First-principles data

CuPt-ordered InAs0.5P0.5 in R3m, no. 160 / r²SCAN+rVV10 / shear modulus of elasticity 31 GPa / E-modulus 80 GPa
trigonal Y2CF2 in P-3m1, no. 164 / r2SCAN / density 5.15 g/cm³ / decomposition energy ΔEd (compound minus competing phases) -105 meV/atom / E_coh 6.23 eV per atom
rhombohedral CsHo2Te3 in R3m, no. 160 / PBEsol / E_f -1.36 eV per atom
rhombohedral Zr7N6H2 in R-3m, no. 166 / r2SCAN / bulk modulus B0 237 GPa
hexagonal Ta2GeTe in P-6m2, no. 187 / r²SCAN+rVV10 / density 12.18 g/cm³ / E_coh 5.93 eV per atom / density of states at the Fermi level 0.17 per eV per atom
tetragonal PbSn2PoTe2 in I4/mmm, no. 139 / r²SCAN+rVV10 / mean atomic volume 33.3 Å^3/atom
orthorhombic CaMg5Pd in Cmcm, no. 63 / r2SCAN / shear modulus of elasticity 23 GPa / E-modulus 58 GPa
Zn8Si18O41(BO3)2 in C2, gap: HSE06, wavelength: 355, thickness: 500 / r²SCAN with independent particles and HSE06's gap, at 355 nm / refractive index at 355 nm (for photon energies below the direct gap) 1.56 / Δn at 355 nm (for hν < direct Eg) 0.014
triclinic bismuth orthotantalate, (1 0 0)-oriented surface / r2SCAN / E_vac − E_VBM 5.79 eV
orthorhombic MgNi2O3 in Immm, no. 71 / r²SCAN+U / density 5.72 g/cm³ / decomposition energy ΔEd (compound minus competing phases) 3 meV/atom
tetragonal Zn14Ta13S15 in P-4m2, no. 115 / r2SCAN / density 8.01 g/cm³ / decomposition energy ΔEd (compound minus competing phases) 199 meV/atom / E_coh 4.56 eV per atom / density of states at the Fermi level 0.35 per eV per atom
YAlO3 in P63cm, wavelength: 193, thickness: 2000, diameter: 50, bias: 3, gap: HSE06, bands: semilocal / AMSET (on r²SCAN's bands) / electron mobility in the photodiode 148.4 cm²/Vs / hole drift mobility in the photodiode 10.7 cm²/Vs
hexagonal Nb4As3Se in P-6m2, no. 187, spin-orbit: if heavy / phonons alone in r²SCAN, at 300 K / intrinsic (phonon-limited) resistivity ρe-ph at room temperature (r²SCAN plus SOC correction, if any) 20.35 micro-ohm cm / electronic mean free path ℓ at room temperature from r²SCAN, with any spin–orbit coupling correction included 11.2 nm
MgCdZnAsP in P3m1 / r²SCAN+rVV10 / density 4.98 g/cm³ / decomposition energy ΔEd (compound minus competing phases) 50 meV/atom / E_coh 2.66 eV per atom
orthorhombic BiNb3SbTe5 in Fmm2, no. 42 / r²SCAN+rVV10 / bulk modulus B0 100 GPa
IrBeB3 in Pmn21 / r2SCAN / E_f -0.16 eV per atom
Ta4ReSi3 in I4/mcm / r2SCAN / shear modulus of elasticity 126 GPa / E-modulus 322 GPa
orthorhombic LiMgCoB6 in Pmma, no. 51, spin-orbit: if heavy / r²SCAN with the coupling to phonons / r2SCAN electronic specific heat coefficient γ, including any spin-orbit correction 5.97 mJ/(mol K²)
orthorhombic HfTaNbON4 in Cmc2_1, no. 36 / r2SCAN / E_f -1.77 eV per atom
CdSnP8 in P-1 / r²SCANh / net magnetic moment μ 0.00 μB/atom
Ni3PdPt2O9 in P-3 / Meep, on r²SCAN+U with the gap of HSE06 (remark: a lower bound) / wire-grid extinction ratio (ER) at λ = 248 nm 66.1 dB
hexagonal MgTe (magnesium telluride) in P6_3/mmc, no. 194, temperature: 900, bands: hse06, carriers: electrons, doping: 19 / r²SCAN's bands fitted to HSE06's (with spin-orbit coupling) / Eg of the adopted band structure in HSE06 with spin-orbit interaction 1.27 eV
orthorhombic TlAg3In2S6 in C222, no. 21, (0 0 1)-oriented surface / r²SCAN+rVV10 / specific surface energy 0.44 J m⁻²
rhombohedral Ti4Ag9C3 in R-3m, no. 166 / r2SCAN / lowest principal resistivity ρ_min at room temperature (phonon scattering only) 7.60 micro-ohm cm